Simulation summary

* monoclinic HfO2 in P21/c, Ni on Hf's site, charge +1, spin 1/2, about C1 symmetry: hybrid DFT (HSE06) (remark: a lower, rearranged state exists; the ground state is unsure) integrated spin density summed over all Hf sites -0.02 electrons, integrated spin density summed over all Ni sites -0.05 electrons, integrated spin density summed over all O sites 1.07 electrons